Computed values

Q: What does r²SCAN give for Pd12Mn3V in P4/mmm, no. 123?
A: The V 3d projected DOS at the Fermi level (states/eV per V atom) is 1.86, the Mn 3d projected DOS at the Fermi level (states/eV per Mn atom) is 0.17 and the Pd 4d projected DOS at the Fermi level (states/eV per Pd atom) is 0.70.

Task: estimate the r2SCAN+U result for VSn2F6 in C2/c, no. 15.
Answer: valence-band hole effective mass at an angle of 5° to the reciprocal axis c* 41 mₑ

Task: estimate the r2SCAN+rVV10 result for InSn2Bi in P4/mmm.
Answer: total DOS at the Fermi energy calculated with SOC 0.36 per eV per atom

Task: estimate the r²SCAN result for SrHfF6 in P21/c.
Answer: 5d orbital population per Hf atom (occupied states) 1.4, centroid of the occupied Hf 5d PDOS (E_VBM = 0) -2.39 eV, 2p orbital population per F atom (occupied states) 5.6 and centroid of the occupied F 2p PDOS (E_VBM = 0) -1.27 eV

Task: estimate the r²SCAN result for Al3Ga4Ba in P4/mmm, no. 123.
Answer: mean Bader charge on barium atoms 1.20 e, mean Bader charge on gallium atoms -0.81 e and mean Bader charge on aluminum atoms 0.68 e

Task: estimate the r²SCAN result for Be5Rh3 in Cmmm, no. 65.
Answer: nearest-neighbour bond length d(Rh–Be) 2.27 Å and Be–Be nearest-neighbor distance 2.32 Å

Task: estimate the r2SCAN+rVV10 result for PuAgRbBr6 in P-31c, no. 163.
Answer: mean atomic volume 36.9 Å3/atom

Task: estimate the r2SCAN+rVV10 result for BeNa2GeTe4 in I-4, no. 82.
Answer: mean Bader charge on sodium atoms 0.85 e, mean Bader charge on beryllium atoms 1.55 e, mean Bader charge on germanium atoms 0.45 e and mean Bader charge on tellurium atoms -0.93 e